Simulation summary

Calculations on gaseous SiMe3(iBu) (name: isobutyltrimethylsilane) with B2GP-PLYP-D3(BJ)//ωB97X-D3(BJ) (remark: not checked against measurements) yield a vertical ionization potential of 9.73 eV and an adiabatic ionization energy of 8.70 eV.